Computed values

SCAN+rVV10 run on MgBeHg4Se6 (space group P3m1, trigonal) (remark: doubtful: it includes the strain energy of another functional's geometry) finished: E_f = -0.44 eV/atom
DFT-PBEsol run on Mg6SiGe3 (space group Cm) finished: E_f = -0.15 eV/atom
r²SCAN+rVV10 run on Ti3Nb3CN5 (space group P3m1) (remark: doubtful: it includes the strain energy of another functional's geometry) finished: E_f = -1.53 eV/atom
PET-OMAD-S (machine-learned potential) run on Ag2TiSSe2 (space group Cmc2_1, orthorhombic) finished: E_f = -0.55 eV/atom